Simulation summary

At the LDA level, rhombohedral LaFeO3 (ferromagnetic) shows a net spin moment of 0.6 Bohr magnetons per atom. When LaFeO3 (orthorhombic perovskite, Pnma) is measured, the saturation moment per atom is 0.0088 μB (single crystal, in a saturating field, weak ferromagnetic moment of canted antiferromagnet, bulk).
According to PBEsol, Fe2Co3Ni3 (P4mm, #99) (uniaxial strain ε = -0.75% along [110]) has a net spin moment of 1.5 Bohr magnetons per atom.